Calculated properties

According to rev-vdW-DF2, the reaction Ir(cyclo[CH2CH2CHCHCH2CHCHCH])(Cp)* → Ir(Cp)* + cyclo[CH2CH2CHCHCH2CHCHCH]* on Ir(100) (remark: a much lower path may exist; an earlier saddle may be higher) has a TS Ir···C distance (bond cleavage) of 3.29 Å, an abs(ν$_{imag}$) at the TS, rigid slab of 41 cm⁻¹, a net Bader charge on the adsorbate in the activated complex of -0.20 e and an E$_{ZPE}$(TS) − E$_{ZPE}$(IS) of 0.02 eV.